Calculated properties

Calculations on RuIrCuAl (P4mm, No. 99) with r²SCAN yield a density of states within about 0.2 eV of the Fermi energy of 0.799 states/eV per atom and a ⟨v_F⟩ of 2.902 10⁵ m/s.
Calculations on VMoNi₁₂In₂ (I4/mmm, No. 139) with GGA-PBEsol yield a heat of formation of -0.16 eV per atom.
With r²SCAN, we obtain for a neutral tin vacancy in AgInSn (P2/m, No. 10) (periodic cell with 24 atoms) a mean outward relaxation of the nearest neighbours around the defect of -0.056 angstrom and a greatest distance moved by any host atom of 0.147 angstrom.
With DFT-LDA, we obtain for a palladium atom occupying a germanium lattice site in L12 Ni₃Ge (Pm-3m, No. 221) (1 of 8 replaced) a density of states within about 0.4 eV of the Fermi energy of 1.034 states/eV per atom, a net spin magnetic moment per cell of 0.010 μ_B and a maximum atom-resolved spin moment of 0.000 μ_B.
Calculations on a cadmium atom occupying a silver lattice site in AgP₃O₈ (C2/m, No. 12) (1 of 4 replaced) with r²SCAN yield an energy of substitution of 0.34 eV.
Calculations on a molybdenum atom occupying a magnesium lattice site (11-fold site) in beta′-Mg₉Si₅ (1 of 18 replaced) with MS-PBEl (remark: doubtful: it includes the strain energy of another functional's geometry) yield an energy of substitution of 1.82 eV.
With HSE, we obtain for a lead atom occupying a silver lattice site in Cs₂AgNbS₄ (P-1, No. 2) (1 of 4 replaced) a calculated largest eigenvalue gap in the neighborhood of the Fermi level of 1.703 eV, a calculated energy gap between occupied and unoccupied states of 1.210 eV, a net spin magnetic moment per cell of 1 μ_B and a maximum atom-resolved spin moment of 0.252 μ_B.
Calculations on Hf₂Zr₂N₃ (C2/m, No. 12) with r2SCAN+D3(BJ)-ATM yield a density of states within about 0.2 eV of the Fermi energy of 0.358 states/eV per atom.
Calculations on a neutral Hf-on-Ti antisite in Hf3Ti2Sb3 (P63/mcm) (32-atom cell, from the pure elements) with HSE (remark: doubtful: it includes the strain energy of another functional's geometry) yield a formation enthalpy of 0.31 eV.
With r2SCAN+rVV10, we obtain for a neutral lanthanum-on-gallium antisite (site 2 of 3) in La₂Ir₃AgGa₄ (P-4m2, No. 115) (periodic cell with 30 atoms) a density of states within about 0.4 eV of the Fermi energy of 0.576 states/eV per atom.
Calculations on the (11-20) surface of RbAmO2F2 (R-3m) (8.5 Å film) with r²SCAN yield a magnetic moment per atom of 0.67 μB per atom.
Calculations on a neutral zinc vacancy (site 1 of 2) in BeZnTe₂ (Cm, No. 8) (vs. pure elements, 32 atoms/cell) with HSE (remark: doubtful: it includes the strain energy of another functional's geometry) yield a formation enthalpy of 3.20 eV.
With v2-sregTM, we obtain for the (11-20) surface of TiV3C2P2 (P3m1) (6.1 Å film) a density of states within about 0.2 eV of the Fermi energy of 0.676 states/eV per atom.
When GdHg (Pm-3m) is measured, a = 3.719 Å (CsCl type, 298 K). With GGA-PBEsol, we obtain for GdHg (Pm-3m) a lattice parameter a of 3.691 angstrom, a calculated density of 11.81 g/cm3, a ⟨d_NN⟩ of 3.197 angstrom and a shortest nearest-neighbor distance of 3.197 angstrom.
With r²SCAN, we obtain for a scandium atom occupying a bismuth lattice site (6-fold site) in BiO₂ (P-1, No. 2) (1 of 12 replaced) an energy of substitution of -3.71 eV.
Calculations on a zirconium atom occupying a uranium lattice site (next to 2 Fe and 12 Si) in U₃Fe₂Si₇ (P2/m, No. 10) (1 of 6 replaced) with DFT-LDA (remark: doubtful: it includes the strain energy of another functional's geometry) yield an energy of substitution of -0.67 eV.